Computed values

According to PBEsol, InSc$_2$Mg (Pmmm) has a lowest Γ-point phonon frequency excluding acoustic modes (imaginary reported as negative) of 118.8 cm-1, an electron-phonon coupling strength λ of 0.260 and an electronic mean free path ℓ at room temperature of 5.360 nm.
At the PET-OMAD-S+D3(BJ) (machine-learned potential) level, GaHg$_2$CuTe$_3$S (Cm) (+3.6% biaxial (001) strain at constant perpendicular cell length) shows a lowest Γ-point phonon frequency excluding acoustic modes (imaginary reported as negative) of 30.18 cm-1.
At the r2SCAN+D3(BJ)-ATM level, Cd$_3$BeTe$_4$ (P3m1) shows a lowest Γ-point phonon frequency excluding acoustic modes (imaginary reported as negative) of 22.51 cm-1, a one-third of the trace of the high-frequency dielectric tensor of 7.176 and an isotropically averaged refractive index n(λ → ∞) of 2.679.
At the r2SCAN level, KLaSrSSe$_2$ (Cmcm) shows a lowest Γ-point phonon frequency excluding acoustic modes (imaginary reported as negative) of 36.05 cm-1.
At the PBEsol level, Al$_2$Ga$_3$PAs$_4$ (R3m) (keeping the In$_3$Al$_2$PAs$_4$ lattice) shows a lowest Γ-point phonon frequency excluding acoustic modes (imaginary reported as negative) of 46.08 cm-1.
At the PBEsol level, Ti4VMo3C4 (R3m) shows a lowest Γ-point phonon frequency excluding acoustic modes (imaginary reported as negative) of 145.7 cm-1.
According to PET-OMAD-S (machine-learned potential), In$_4$ScLuS$_8$ (C2/m) ((010)-plane biaxial strain: -1%) has a lowest Γ-point phonon frequency excluding acoustic modes (imaginary reported as negative) of 40.62 cm-1.
At the LDA level, AlIn3Te4 (Pm-3m) shows a lowest Γ-point phonon frequency excluding acoustic modes (imaginary reported as negative) of 35.47 cm-1.
According to r2SCAN+D3(BJ), rhombohedral sulfur (R-3) (external pressure of 2 GPa) has a lowest Γ-point phonon frequency excluding acoustic modes (imaginary reported as negative) of 115.3 cm-1.
According to PBEsol, Ga4Al2As5Sb (P3m1) has a lowest Γ-point phonon frequency excluding acoustic modes (imaginary reported as negative) of 34.73 cm-1, an orientation-averaged phonon thermal conductivity at room temperature of 20.96 W m-1 K-1, a phonon thermal conductivity perpendicular to the c-axis at room temperature of 24.16 W m-1 K-1 and a mean phonon thermal conductivity κ$_{ph}$ at room temperature, excluding phonon-isotope scattering of 21.27 W m-1 K-1.
At the SevenNet-l3i5 (machine-learned potential) level, Sn4GeSe5 (I4) shows a lowest Γ-point phonon frequency excluding acoustic modes (imaginary reported as negative) of -38.02 cm-1.
At the r2SCAN level, Cu$_2$PdCa (R3m) shows a lowest Γ-point phonon frequency excluding acoustic modes (imaginary reported as negative) of 83.66 cm-1.
According to rVV10, tungsten oxytetrachloride (I4) ((001)-plane biaxial strain: +0.5%) has a lowest Γ-point phonon frequency excluding acoustic modes (imaginary reported as negative) of 80.78 cm-1.
According to rVV10, ZnYPS (R-3m) has a lowest Γ-point phonon frequency excluding acoustic modes (imaginary reported as negative) of 40.44 cm-1.
According to PBEsol, Pd$_2$HfMg (Fm-3m) has a lowest Γ-point phonon frequency excluding acoustic modes (imaginary reported as negative) of 102.7 cm-1.
According to LDA, ClBr (P2$_1$/c) has a lowest Γ-point phonon frequency excluding acoustic modes (imaginary reported as negative) of 27.30 cm-1.
According to LDA, strontium hexafluorosilicate (Fm-3m) has a lowest Γ-point phonon frequency excluding acoustic modes (imaginary reported as negative) of -27.78 cm-1, a one-third of the trace of the high-frequency dielectric tensor of 1.838, an isotropically averaged refractive index n(λ → ∞) of 1.356 and a birefringence (n$_e$ − n$_o$) of 0.000.
According to MACE-MPA-0 (machine-learned potential), Pb$_2$TlKBr$_6$ (R3) has a lowest Γ-point phonon frequency excluding acoustic modes (imaginary reported as negative) of 32.02 cm-1.
According to PBEsol, AgCuZnSnSe4 (I-4) has a lowest Γ-point phonon frequency excluding acoustic modes (imaginary reported as negative) of 41.12 cm-1.
At the r2SCAN level, ReTi$_2$Hf (Immm) shows a lowest Γ-point phonon frequency excluding acoustic modes (imaginary reported as negative) of 105.1 cm-1.
According to PBEsol, calcium peroxide (Cmcm) has a lowest Γ-point phonon frequency excluding acoustic modes (imaginary reported as negative) of 27.20 cm-1.
At the PBEsol level, Pb$_4$PBiO (I4mm) shows a lowest Γ-point phonon frequency excluding acoustic modes (imaginary reported as negative) of -71.55 cm-1.
At the LDA level, CoLaH$_6$ (R-3m) ((0001)-plane biaxial strain: -1%) shows a lowest Γ-point phonon frequency excluding acoustic modes (imaginary reported as negative) of 112.0 cm-1, a one-third of the trace of the high-frequency dielectric tensor of 8.788, an isotropically averaged refractive index n(λ → ∞) of 2.965 and a birefringence (n$_e$ − n$_o$) of 0.040.
According to HSE06, zinc-blende cobalt mononitride (under uniaxial strain of -1.5% in the [110] direction) has a lowest Γ-point phonon frequency excluding acoustic modes (imaginary reported as negative) of 664.4 cm-1.
According to PBEsol, Ga$_3$PAsSb (Cm) has a lowest Γ-point phonon frequency excluding acoustic modes (imaginary reported as negative) of 60.50 cm-1, an orientation-averaged phonon thermal conductivity at room temperature of 20.68 W m-1 K-1 and a mean phonon thermal conductivity κ$_{ph}$ at room temperature, excluding phonon-isotope scattering of 21.15 W m-1 K-1.
According to PBEsol, Al$_3$Ga$_2$As$_5$ (I-4m2) has a lowest Γ-point phonon frequency excluding acoustic modes (imaginary reported as negative) of 64.07 cm-1.
At the SevenNet-0 (machine-learned potential) level, Sc$_4$P$_3$Se (I4/mmm) shows a lowest Γ-point phonon frequency excluding acoustic modes (imaginary reported as negative) of 108.6 cm-1.
At the GFN1-xTB (tight binding) level, 2H-niobium disulfide (P6$_3$/mmc) (remark: doubtful: it relaxed to a cell whose proportions differ from the given one's by over 8%) shows a lowest Γ-point phonon frequency excluding acoustic modes (imaginary reported as negative) of -37.16 cm-1.
According to PBEsol, MgTiF6 (Fm-3m) has a lowest Γ-point phonon frequency excluding acoustic modes (imaginary reported as negative) of 14.86 cm-1, a one-third of the trace of the high-frequency dielectric tensor of 2.224, an isotropically averaged refractive index n(λ → ∞) of 1.492 and a birefringence (n$_e$ − n$_o$) of 0.000.
According to r2SCAN, Pb$_5$MgSSe$_5$ (P2/m) (+4.5% biaxial (001) strain at constant perpendicular cell length) has a lowest Γ-point phonon frequency excluding acoustic modes (imaginary reported as negative) of -69.81 cm-1.
At the GAM level, monoclinic nickel diphosphide (C2/c) ((010)-plane biaxial strain: +3%) shows a lowest Γ-point phonon frequency excluding acoustic modes (imaginary reported as negative) of 127.4 cm-1.
At the r2SCAN level, BeCu2GeSe4 (I-42m) shows a lowest Γ-point phonon frequency excluding acoustic modes (imaginary reported as negative) of 76.76 cm-1, an orientation-averaged phonon thermal conductivity at room temperature of 8.298 W m-1 K-1, a phonon thermal conductivity perpendicular to the c-axis at room temperature of 8.895 W m-1 K-1, a lattice contribution to the c-axis thermal conductivity at room temperature of 7.104 W m-1 K-1 and a mean phonon thermal conductivity κ$_{ph}$ at room temperature, excluding phonon-isotope scattering of 8.441 W m-1 K-1.